Simulation summary

InGaPSb (space group No. 9) / PBEsol+D3(BJ) (remark: doubtful: it includes the strain energy of another functional's geometry) / energy of mixing from In2PSb and Ga2PSb in the I-42d structure: 3.950 meV/atom